| Formula | System | Theory | Remark | Result |
|---|---|---|---|---|
| La_Hf–V_O pair at the 180° domain wall lying in the (010) plane of the polar o-phase (Pca2₁) of HfO2 | unreversed tetragonal mode, in-register polar layers, q = +1, pair at nonpolar parent positions (0, 0, 0) and (-0.25, -0.25, 0.25), O site (CN = 3), A_DW = 53 Å² per pair | r2SCAN+rVV10 | - | shortest La bond length at the most stable site at the domain wall 2.27 Å; Bader partial charge of the lanthanum atom at its most favorable site at the domain wall 2.13 e; d_min(La) in the preferred domain 2.26 Å; La Bader charge in the more stable domain 2.11 e |
| La_Hf–V_O pair at the 180° domain wall lying in the (010) plane of the polar o-phase (Pca2₁) of Hf0.5Zr0.5O2 | one defect pair of net charge +1 per 53 Å² of wall, located at (0, 0, 0) and (-0.25, -0.25, -0.25) of the non-polar parent cell, 3-coordinate oxygen site, cation species alternating plane by plane along c, tetragonal pattern conserved, polar layers in registry | r2SCAN+rVV10 | the defect changes its form as the wall passes | d_min(La) in the preferred domain 2.21 Å; La Bader charge in the more stable domain 2.11 e |